First-principles data

Task: estimate the HSE06 on r²SCAN geometries result for an O atom (bonded to 2 In, 1 Ga and 1 Zn; 3.98 Å from the defect) at interstitial H (charge +1; as a hydroxyl; nearest metals Zn at 2.5 Å, In at 2.6 Å, Ga at 2.6 Å, Zn at 2.6 Å and Zn at 2.8 Å) in amorphous InGaZnO4 of low density (4.75 g/cm³) (remark: such values missed their lab check; a learned potential made the glass; includes a lasting rearrangement of the glass; the sign means little, as η is near 1).
Answer: oxygen-17 quadrupolar coupling C_Q 2.57 MHz

Task: estimate the r2SCAN result for an O atom (bonded to 1 In, 1 Ga and 1 Zn; 3.00 Å from the defect) at an O vacancy holding one H (charge +1; as H on metal; the missing O was bonded to 2 In and 1 Ga; nearest metals Ga at 1.8 Å, In at 2.1 Å, In at 2.2 Å, Ga at 3.1 Å and Ga at 3.2 Å) in amorphous oxide with a metal composition of In:Ga:Zn = 1:3:2 (remark: such values missed their lab check; a learned potential made the glass).
Answer: oxygen-17 quadrupolar coupling C_Q 4.48 MHz and quadrupolar asymmetry 0.72

Task: estimate the r2SCAN result for an O atom (bonded to 1 In and 2 Ga; 3.56 Å from the defect) at an O vacancy holding one H (charge -1; as H on metal; the missing O was bonded to 3 In; nearest metals In at 1.7 Å, In at 2.1 Å, In at 2.3 Å, Ga at 3.0 Å and Zn at 3.1 Å) in amorphous oxide with a metal composition of In:Ga:Zn = 4:2:3 (remark: such values missed their lab check; a learned potential made the glass; it may ionize in a larger cell; metals trap two of the electrons, and in HSE06 such forms are almost never as stable as charge +1).
Answer: oxygen-17 quadrupolar coupling C_Q 5.44 MHz and quadrupolar asymmetry 0.23

Task: estimate the HSE06 on r²SCAN geometries result for an O atom (bonded to 3 In and 1 Zn; 3.34 Å from the defect) at an O vacancy holding one H (charge +1; as H on metal; the missing O was bonded to 1 In, 1 Ga and 1 Zn; nearest metals Zn at 1.8 Å, Ga at 2.0 Å, In at 2.7 Å, Zn at 3.3 Å and Zn at 3.4 Å) in amorphous oxide with a metal composition of In:Ga:Zn = 5:1:6 (remark: such values missed their lab check; a learned potential made the glass; the sign means little, as η is near 1).
Answer: oxygen-17 quadrupolar coupling C_Q 2.24 MHz

Task: estimate the LAK on r²SCAN geometries result for an O atom (bonded to 2 In and 2 Zn; 2.74 Å from the defect) at interstitial H (charge -1; as H on metal; nearest metals Zn at 1.6 Å, Zn at 1.7 Å, In at 2.9 Å, In at 3.1 Å and Zn at 3.3 Å) in amorphous oxide with a metal composition of In:Ga:Zn = 2:1:3 (remark: such values missed their lab check; a learned potential made the glass; usually not the lowest form at this charge).
Answer: oxygen-17 quadrupolar coupling C_Q 2.15 MHz

Q: What does r2SCAN give for an O atom (neighbours Ga at 1.83 Å (which has 4 O), Zn at 1.94 Å (4 O), In at 2.10 Å (5 O); 3.05 Å from the defect) at an O vacancy (charge +2; the missing O was bonded to 1 In, 2 Ga and 1 Zn; nearest metals Ga at 2.1 Å, Ga at 2.2 Å, In at 2.7 Å, Ga at 3.0 Å and Zn at 3.1 Å) in amorphous oxide with a metal composition of In:Ga:Zn = 2:1:1 (remark: such values missed their lab check; a learned potential made the glass; includes a lasting rearrangement of the glass; the sign means little, as η is near 1)?
A: The oxygen-17 quadrupolar coupling C_Q is 3.96 MHz and the quadrupolar asymmetry is 0.95.

Task: estimate the r2SCAN result for an O atom (bonded to 2 In and 2 Zn; 2.39 Å from the defect) at interstitial H (charge -1; as H on metal; nearest metals In at 1.8 Å, In at 2.1 Å, Zn at 2.3 Å, In at 3.2 Å and In at 3.3 Å) in amorphous oxide with a metal composition of In:Ga:Zn = 5:1:3 (remark: such values missed their lab check; a learned potential made the glass; usually not the lowest form at this charge; includes a lasting rearrangement of the glass).
Answer: oxygen-17 quadrupolar coupling C_Q 1.98 MHz and quadrupolar asymmetry 0.58

Q: What does LAK on r²SCAN geometries give for an O atom (bonded to 2 In and 2 Zn; 3.17 Å from the defect) at interstitial H (charge -1; as a hydroxyl; nearest metals Zn at 2.6 Å, In at 2.7 Å, In at 2.8 Å, Zn at 2.9 Å and Zn at 2.9 Å) in indium zinc oxide (amorphous, 1 In per 3 Zn) (remark: such values missed their lab check; a learned potential made the glass; it may ionize in a larger cell; metals trap two of the electrons, and in HSE06 such forms are almost never as stable as charge +1)?
A: The oxygen-17 quadrupolar coupling C_Q is -1.90 MHz.

Q: What does LAK on r²SCAN geometries give for an O atom (bonded to 3 In at 2.13 to 2.21 Å) in amorphous oxide with a metal composition of In:Ga:Zn = 4:1:1 (pristine, quenched model 1) (remark: such values missed their lab check; a learned potential made the glass)?
A: The oxygen-17 quadrupolar coupling C_Q is 3.23 MHz.

Q: What does r2SCAN give for an O atom (bonded to 1 In and 2 Ga; 2.77 Å from the defect) at an O vacancy holding two H (charge +2; as one H on metal and a hydroxyl; the missing O was bonded to 2 In, 1 Ga and 1 Zn; nearest metals In at 2.0 Å, In at 2.2 Å, Ga at 2.2 Å, Zn at 2.9 Å and Ga at 3.4 Å) in amorphous In-Ga-Zn oxide (In:Ga:Zn = 3:1:2) (remark: such values missed their lab check; a learned potential made the glass)?
A: The oxygen-17 quadrupolar coupling C_Q is 5.32 MHz and the quadrupolar asymmetry is 0.59.

Q: What does HSE06 on r²SCAN geometries give for an O atom (bonded to 4 In at 2.18 to 2.31 Å) in In2O3 in the amorphous phase (pristine, quenched model 3) (remark: such values missed their lab check; a learned potential made the glass)?
A: The oxygen-17 quadrupolar coupling C_Q is -1.92 MHz.

Q: What does HSE06 on r²SCAN geometries give for an O atom (bonded to 1 In and 3 Zn; 3.36 Å from the defect) at an O vacancy holding one H (charge -1; as H on metal; the missing O was bonded to 4 Zn; nearest metals Zn at 1.9 Å, Zn at 2.1 Å, Zn at 2.1 Å, Zn at 2.8 Å and Zn at 3.0 Å) in amorphous In-Ga-Zn oxide (In:Ga:Zn = 1:1:4) (remark: such values missed their lab check; a learned potential made the glass; it may ionize in a larger cell; metals trap two of the electrons, and in HSE06 such forms are almost never as stable as charge +1)?
A: The oxygen-17 quadrupolar coupling C_Q is -3.17 MHz.